Computed values

Al4GaB7N12 (No. 156)
functional: PBEsol
formation energy: -0.96 eV atom⁻¹

D019 YAl3 (P63/mmc), neutral Al-on-Y antisite, 24-atom cell
functional: LAK
near-Fermi-level density of states (DOS, window half-width ≈ 0.4 eV): 0.317 states/eV per atom